When TaScC [P-3m1, no. 164] is calculated with GGA-PBEsol, the crystal density is 8.74 g/cc, the energy above the convex hull of competing phases is 30 meV/atom and the electronic DOS g(EF) is 0.68 per eV per atom.